Simulation summary

1. ZnCdSSe [Cm], -1% biaxial strain in the (001) plane: Stillinger-Weber (force field) elastic strain energy 1.816 meV per atom, average in-plane normal stress (+ tensile, − compressive) -1.232 GPa